{"compound": "InZnCaBa", "space_group": "F-43m", "system": "(110) surface, 8.3 Å thick film", "method": "BEEF-vdW", "electronic DOS in a window of about ±0.2 eV centered on the Fermi energy [states/eV per atom]": 0.853}
{"compound": "Al4NP2As", "space_group": "Pmm2", "system": "neutral V_N, supercell size: 32 atoms", "method": "hybrid DFT (HSE06)", "remark": "doubtful: the moment doesn't fit the electron count, so bands are partly filled on this k-mesh", "computed max. energy gap near E_F [eV]": 1.049, "computed HOMO-LUMO gap [eV]": 0.000, "net spin magnetization integrated over the cell [Bohr magnetons]": 0.500, "largest on-site spin moment [Bohr magnetons]": 0.058}
{"compound": "FeAgCs2Cl6", "space_group": "Fm-3m", "system": "(110) surface, 7.1 Å thick film", "method": "DFT (r2SCAN)", "remark": "not the ground state", "ionization potential [eV]": 6.4}
{"compound": "Ag7Cu", "space_group": "P4/mmm", "system": "(110) surface, 10.1 Å film", "method": "vdW-DF3-opt2", "remark": "doubtful: it includes the strain energy of another functional's geometry", "specific surface energy [J m⁻²]": 1.1}
{"compound": "Tl3OAt", "space_group": "P6_3/mmc", "method": "EV93", "one-third of the trace of the high-frequency dielectric tensor": 7.565, "n_∞ (orientational average)": 2.750}
{"compound": "NiCoMnSe3", "space_group": "P2_1/m", "system": "two-dimensional crystal, number of layers: 2", "method": "rVV10", "remark": "doubtful", "cleaving energy [J m⁻²]": 0.5}
{"compound": "MoCu7Au8", "space_group": "Cmmm", "system": "widely separated impurity pair", "method": "PET-MAD-S 1.6 (machine-learned potential)", "binding energy E_b of the defect pair (negative for attraction) [eV]": -0.038}
{"compound": "ZnSe", "space_group": "Pmmn", "system": "(010) surface, 12.3 Å film", "method": "SCAN+rVV10", "ionization potential [eV]": 5.9, "experiment": "ZnSe (F-43m): ionisation energy = 6.76 eV"}
{"compound": "NiPSe3", "space_group": "C2/m", "system": "two-dimensional crystal, number of layers: 2", "method": "DFT (r2SCAN)", "remark": "not the ground state", "electron affinity χ [eV]": 4.7}
{"compound": "Zn2HgS2Se", "space_group": "R3m", "system": "(11-20) surface, 5.9 Å thick film", "method": "hybrid DFT (HSE06)", "computed energy band gap [eV]": 2.7}
{"compound": "Cu2Sr2SSeF2", "space_group": "P4mm", "method": "hybrid DFT (HSE06)", "hole eff. mass (directional harmonic avg.) [m_e]": 0.778}
{"compound": "Sn3Ti2S4Se6", "space_group": "P1", "system": "Al_Sn (next to 2 S and 4 Se), 1 out of 6", "method": "rVV10", "computed HOMO-LUMO gap [eV]": 0.000}
{"compound": "LaBa2O3", "system": "(001) slab, thickness ≈ 12 Å, indices referred to the ordered cell", "method": "DFT (PBEsol)", "lattice constant a [Å]": 3.743, "cell length b [Å]": 5.328, "mean distance to the closest neighbouring atom [Å]": 2.508, "height difference Δz between the highest and lowest atoms [Å]": 9.749}
{"compound": "HgCa2I4", "space_group": "R-3m", "system": "neutral V_Hg, 28-site supercell, all Δμ = 0 relative to the elemental phases", "method": "MACE-MPA-0 (machine-learned potential)", "remark": "doubtful: it includes the strain energy of another functional's geometry", "E_f [eV]": -0.2}
{"compound": "GaCo2Ge", "space_group": "Fm-3m", "method": "HSE12s", "computed energy band gap [eV]": 0.0}
{"compound": "AgMnSe2", "space_group": "R3m", "system": "(11-20) surface, 7.3 Å film", "method": "hybrid DFT (HSE06)", "remark": "not the ground state", "computed energy band gap [eV]": 0.2}